DFT results

We ran N12 on the (101) surface of La3Cu4P4O2 (I4/mmm) (11.8 Å film) and found that its density of states within about 0.2 eV of the Fermi level is 0.338 states/eV per atom. We ran mBEEF on the (100) surface of PtPd8Zn2 (C2/m) (13.4 Å film) and found that its density of states within about 0.2 eV of the Fermi level is 1.081 states/eV per atom. When tetragonal Mo$_2$IrCo (P4/mmm) is calculated with DFT-LDA, the density of states within about 0.2 eV of the Fermi level is 0.704 states/eV per atom and the mean Fermi velocity is 4.751 10⁵ m/s. When rhombohedral AuSn$_2$Sb (R-3m) is calculated with HISS, the density of states within about 0.2 eV of the Fermi level is 0.336 states/eV per atom and the mean Fermi velocity is 12.02 10⁵ m/s. When Nb2CN (Cmc21) is calculated with r2SCAN meta-GGA, the density of states within about 0.2 eV of the Fermi level is 0.499 states/eV per atom. When the (010) face of orthorhombic RhCu$_5$Al$_6$ (Cmmm) (18.9 Å film) is calculated with r2SCAN meta-GGA, the density of states within about 0.2 eV of the Fermi level is 0.226 states/eV per atom. We ran HSE06 hybrid DFT on the (100) face of monoclinic Ag$_2$GaAl$_6$ (C2/m) (8.5 Å film) and found that its density of states within about 0.2 eV of the Fermi level is 0.322 states/eV per atom. When the (110) face of tetragonal Ir$_5$Pt (P4/mmm) (3.8 Å film) is calculated with r2SCAN meta-GGA (remark: doubtful), the density of states within about 0.2 eV of the Fermi level is 1.748 states/eV per atom. We ran DFT (PBEsol) on a (100) thin film of La$_2$Rh$_2$Bi (about 8 Å thick (on the ordered crystal's own axes), with Ce for the outermost La) (remark: doubtful) and found that its density of states within about 0.2 eV of the Fermi level is 1.868 states/eV per atom. We ran DFT (PBEsol) on the (001) face of tetragonal IrRh$_2$ (I4$_1$/amd) (5.7 Å film) and found that its density of states within about 0.2 eV of the Fermi level is 1.456 states/eV per atom. When a (010) thin film of MoPt$_5$ (about 12 Å thick) is calculated with v2-sregTM, the density of states within about 0.2 eV of the Fermi level is 1.244 states/eV per atom. When the (11-20) face of rhombohedral SrIrZn$_2$ (R-3m) (4.3 Å film) is calculated with MS-B86bl, the density of states within about 0.2 eV of the Fermi level is 0.432 states/eV per atom. We ran rVV10 on triclinic HfZr$_2$S$_3$Te$_3$ (P1) and found that its density of states within about 0.2 eV of the Fermi level is 0.148 states/eV per atom, its shear modulus (Hill average) is 17.59 GPa, its Young's modulus (Hill average) is 44.46 GPa and its Poisson's ratio (Hill average) is 0.264. We ran DFT-LDA on rhombohedral YScPd$_4$Sn$_2$ (R-3m) and found that its density of states within about 0.2 eV of the Fermi level is 0.506 states/eV per atom. We ran DFT-LDA on the (100) face of monoclinic SrPt$_2$SnAs (P2$_1$/m) (9.1 Å film) and found that its density of states within about 0.2 eV of the Fermi level is 0.548 states/eV per atom. When ScGe3 (Cmcm) is calculated with TASK, the density of states within about 0.2 eV of the Fermi level is 0.291 states/eV per atom.